Formula	Space group	System	Functional	Remark	Result
the aqueous cleavage of the Ge-O bond of Ge(OH)3-OGeH3 (a cluster model of GeO2) by H3PO4	-	3 further explicit waters, etchant at 1 mol/L, associative path	PBE0-D3(BJ)/SMD//B3LYP-D4	this method missed its lab check	Gibbs energy barrier at 25 °C (largest rise from the reactants or any minimum reached first) 35.4 kJ/mol; log10 of the Eyring rate per bond in s⁻¹ (25 °C, 1 mol/L of etchant) 6.6
(0001) surface of β-Si₃N₄ bearing 6.0 NH₂ and 6.0 NH per square nanometer	-	band of the antisymmetric N-C stretch of CH3 bonded to N (mixed with the skeletal bend at Si bonded to two C and two N; one mode per cell) at the reacting site after the step N-H* + SiMe2(NMe2)2 → N-SiMe2(NMe2)* + HNMe2, in-plane cell area of 1.5 nm²	DFT-PBEsol	not checked against measurements; the product may have lower forms	infrared intensity (per cell, field normal to the surface) 3.0 km/mol
gas-phase reaction GeH3(tBu) → GeH3 + tBu	-	-	CCSD(T)//PBE0-D3(BJ)	-	bond dissociation enthalpy at 298 K 298.6 kJ/mol
bare W(110) slab	-	C atom (in C6H5CoO; bonded to O and Co, and to 3 W of the surface) of reacted CoCp(CO)2 (split into C6H5CoO (on W) and CO (on W)), surface coverage 0.88 nm⁻²	RPBE ΔSCF on r²SCAN+rVV10 geometries	not checked against measurements; other products may be lower	core-level C 1s binding-energy shift (relative to C bonded to O and Co in gaseous CoCp(CO)2, after adding the adsorbate-free surface's work function) -3.48 eV
amorphous In-Ga-Zn oxide (In:Ga:Zn = 4:2:3)	-	In atom (bonded to 5 O; to 6 O without the defect; 2.55 Å from the defect) at an O vacancy holding one H (charge +1; as H on metal; the missing O was bonded to 1 In, 1 Ga and 1 Zn; nearest metals Ga at 1.9 Å, Zn at 2.3 Å, In at 2.6 Å, Zn at 3.0 Å and In at 3.5 Å)	DFT (r2SCAN)	such values missed their lab check, which had only other elements; a learned potential made the glass; the sign means little, as η is near 1	quadrupole coupling C_Q of ¹¹⁵In -172 MHz; field-gradient asymmetry η 0.91
cubic ruthenium aluminide (RuAl)	#221	palladium diffusion by exchange with a vacancy, Ru-site substitutional–vacancy pair, vacancy also on the Ru site	DFT (r2SCAN)	this method missed its lab check	activation energy of diffusion at a fixed vacancy concentration 2.14 eV
zincblende indium phosphide	#216	carbon replacing indium (C_{In}), uncharged, unpaired electrons: 1, C shifted off its ideal site	DFT-PBEsol	-	distance from C to P (the 3 nearest P among the neighbors of C and of its starting site) 1.85 Å; stretching force constant between C and P (the 3 nearest P among the neighbors of C and of its starting site) 8.8 eV/Å²; distance from C to P (the 4th nearest P among the neighbors of C and of its starting site) 3.05 Å; stretching force constant between C and P (the 4th nearest P among the neighbors of C and of its starting site) 0.0 eV/Å²
interstitial H at the coincidence interface of B20 CoSi(001) with Ru(0001)	-	areal solute density 1/0.96 nm⁻², commensurate 5:15 surface cells, θ = 11.6°, ε(Ru) = 2.5%, -1.4%	RPBE	not checked against measurements; an idealized interface, with no sites tried inside the Ru; the interface was relaxed in a higher electronic state	segregation energy from an interstitial site in bulk CoSi (negative if bound) (most stable site) -0.72 eV
diamond cubic silicon	#227	interstitial chlorine (Clᵢ), most stable configuration of each charge state	DFT (r2SCAN)	-	relaxation volume (charge +1, Fermi level at the valence band top) 21.1 Å³; relaxation volume (charge +1, Fermi level at the conduction band bottom) 18.3 Å³; slope of the formation energy with tensile biaxial strain in the (001) plane (charge +1, Fermi level at the valence band top) -162 meV/%; slope of the formation energy with tensile strain under uniaxial stress along [110] (charge +1, Fermi level at the valence band top, minimum over orientations) -154 meV/%; slope of the formation energy with tensile strain under uniaxial stress along [110] (charge +1, Fermi level at the valence band top, maximum over orientations) 3 meV/%
non-crystalline Ga-Zn oxide of metal composition Ga:Zn = 5:1	-	Zn atom (neighbours O at 1.92, 1.97, 2.03, 2.10 and 2.37 Å; nearest metal Zn at 3.00 Å; 4.25 Å from the defect) at an O vacancy holding two H (charge +1; as unbonded H and H on metal; the missing O was bonded to 3 Ga; nearest metals Ga at 1.7 Å, Ga at 2.1 Å, Ga at 2.5 Å, Ga at 3.0 Å and Ga at 3.4 Å)	HSE06 on r²SCAN geometries	a learned potential made the glass; the isotropic part lacks core polarization; this form is never the stable one in HSE06	isotropic ⁶⁷Zn hyperfine coupling 4.7 MHz; principal ⁶⁷Zn hyperfine value (smallest in size) 4.2 MHz; principal ⁶⁷Zn hyperfine value (middle in size) 4.4 MHz; principal ⁶⁷Zn hyperfine value (largest in size) 5.5 MHz
gaseous Ru(EtCp)Me	-	name: (ethylcyclopentadienyl)(methyl)ruthenium	ωB97X-D3(BJ)	-	Hirshfeld charge on the Ru atom 0.36 e; Hirshfeld charge on the ethylcyclopentadienyl ligand -0.10 e; Hirshfeld charge on the methyl ligand -0.26 e
non-crystalline InGaZnO₄	-	O atom (bonded to 2 In and 1 Ga at 1.81 to 2.12 Å), defect-free, melt-quenched sample 3	DFT (r2SCAN)	such values missed their lab check; a learned potential made the glass	quadrupole coupling C_Q of ¹⁷O 5.41 MHz; field-gradient asymmetry η 0.72
gaseous SiH2(SH)	-	name: dihydrido(sulfanyl)silicon	ωB97M-V//ωB97X-D3(BJ)	-	Si 3p share of the orbital emptied by vertical ionization 56 %; S 3p share of the orbital emptied by vertical ionization 22 %; Si 3s share of the orbital emptied by vertical ionization 12 %; H 1s share of the orbital emptied by vertical ionization 7 %; root-mean-square radius of the orbital emptied by vertical ionization 1.8 Å
polar orthorhombic hafnia	#29	pair made of interstitial hydrogen and silicon replacing hafnium (Hᵢ–Si_{Hf}), charge -1, C1 symmetry, local vibrational mode: the 6th highest of 6, mainly a stretch of O-Si	DFT (r2SCAN)	its lab check passed, but had no case like this; may lie within the host's longitudinal optical band	harmonic wavenumber 829 cm-1; harmonic wavenumber (³⁰Si in place of ²⁸Si at the defect's Si) 821 cm-1; harmonic wavenumber (¹⁸O in place of ¹⁶O at an O 1.67 Å from the defect's Si) 804 cm-1
bare TiN(100)	-	reaction Ru(EtCp)(dmpd) → Ru(dmpd)* + EtCp* (Ru(EtCp)(dmpd) = (2,4-dimethylpentadienyl)(ethylcyclopentadienyl)ruthenium) at a full inhibitor layer of aniline (bound by aniline → C6H6N* + ½ H2; 4.5 per nm²), 1.78 nm² cell, gas at 10 Pa	transition-state theory on rev-vdW-DF2//r²SCAN+rVV10	not checked against measurements; a structure isn't fully relaxed; a surface atom is drawn up, over an unknown barrier; from a constrained structure, not a true saddle; its electronic state is in doubt; the final products' energy is unknown; with estimated vibrations	log10 of the net rate per site in s⁻¹, ignoring competing reactions (150 °C) -63.7; log10 of the net rate per site in s⁻¹, ignoring competing reactions (250 °C) -51.8; log10 of the net rate per site in s⁻¹, ignoring competing reactions (350 °C) -43.6
non-crystalline In-Zn oxide of metal composition In:Zn = 1:2	-	Zn atom (bonded to 4 O; 3.94 Å from the defect) (the higher in coupling of 2 such) at an O vacancy holding two H (charge +2; as one H on metal and a hydroxyl; the missing O was bonded to 2 In and 2 Zn; nearest metals Zn at 2.0 Å, In at 2.1 Å, In at 2.6 Å, Zn at 3.0 Å and Zn at 3.0 Å)	HSE06 on r²SCAN geometries	such values missed their lab check; a learned potential made the glass	quadrupole coupling C_Q of ⁶⁷Zn 35.1 MHz
isolated Al adatom on an (111)-oriented fcc Al surface	-	ideal bulk-truncated surface	DFT (r2SCAN)	not checked against measurements	formation energy (against the bulk) 0.97 eV
TiN(001)/a-HfO₂/TiN(001) stack with 5.2 extra O atoms per nm²	-	N atom (bonded to 1 N at 1.38 Å and 3 Ti at 2.10 to 2.25 Å; bonded to the added N; in the electrode's outer plane) at interstitial N (1.2 Å outside the electrode's outer plane) in a stack	LAK ΔSCF on r²SCAN geometries	atoms' shifts narrowly missed their lab check; one small model of the interface; the stack has a lower, rebuilt form; includes a wider rearrangement of the stack	core-level N 1s binding-energy shift (relative to the same atom without the defect) 1.36 eV
aqueous half-reaction [VO2(H2O)4]⁺ + e⁻ ⇌ [VO(OH)2(H2O)2] + H2O	-	-	r²SCAN-D4/SMD//B3LYP-D4 with no outer waters and a literature proton hydration energy	the same calculation in ωB97M-V/SMD missed its lab check; the method's mean absolute error on like measurements is 0.26 V	standard reduction potential vs SHE 0.43 V
lanthanum-doped wurtzite Al₀.₆₇Sc₀.₃₃N (8.33% of cation sites)	-	+2% biaxially strained (0001) film, disorder represented by a single Al₂₈Sc₁₆La₄N₄₈ SQS, concerted polarization flip through the flat-layered hexagonal structure	DFT (LDA)	not checked against measurements	switching barrier 155.6 meV per formula unit; energy of the reversed state relative to the start, with the dopants left in place 12.2 meV per formula unit; spontaneous polarization (half the charge switched along c) 89.0 μC/cm²
hexagonal ruthenium (Ru)	#194	substitutional Pb on the Ru site at the maximum of the generalized stacking fault energy (GSFE) curve for 1/3[1̄21̄0] slip on the (101̄0) plane	RPBE on r²SCAN geometries	not checked against measurements	segregation energy (on the site nearest the fault plane, negative if bound) -0.916 eV
Mg/Hf co-substituted wurtzite AlN with cation-site fractions of 8.33% Mg and 8.33% Hf	-	film orientation (0001), -2% biaxial strain, Al₄₀Mg₄Hf₄N₄₈ simulation cell, one quasi-random structure	r²SCAN+rVV10	-	mean Born effective charge of N (perpendicular to c) -2.58 e; mean Born effective charge of N (along c) -2.74 e
reaction N(CH₃)₃(a) → CH₃N(CH₂)CH₃(a) + H(a) on Al-terminated γ-TiAl(110)	-	-	RPBE//rev-vdW-DF2	-	activation barrier from the adsorbed reactant 1.82 eV; energy of the transition state relative to the gas-phase reactant 1.50 eV
conversion of one MoBr₄(g) with 2 HCHO(g) to Mo(s), releasing 2 CO(g) and 4 HBr(g)	-	-	ωB97M-V with measured sublimation enthalpies	this method missed its lab check	reaction enthalpy at 298 K -0.28 eV